Calculated properties

Within r2SCAN+D3(BJ), the neutral point defect Va_Y in tetragonal GaPd5Y (P4/mmm, tetragonal) (28-site supercell, all Δμ = 0 relative to the elemental phases) is found to have a formation energy of 5.76 eV.

Within HSE06 hybrid DFT, the neutral point defect C_i in cubic InZnFe6N2 (Fm-3m, cubic) (40-site supercell, all Δμ = 0 relative to the elemental phases) (remark: doubtful: it includes the strain energy of another functional's geometry) is found to have a formation energy of 3.90 eV.

Neutral vanadium on the germanium site in trigonal V6Ge2P (P31m, trigonal) (27-site supercell, all Δμ = 0 relative to the elemental phases) was studied in PET-OMat-S (machine-learned potential), where its formation energy equals 1.54 eV.

The neutral point defect Zn_Cd in orthorhombic ordered Cd0.5Hg0.25Zn0.25S (Pmm2, orthorhombic) (32-site supercell, all Δμ = 0 relative to the elemental phases) was studied in rVV10 (remark: doubtful: it includes the strain energy of another functional's geometry), where its formation energy equals -0.53 eV.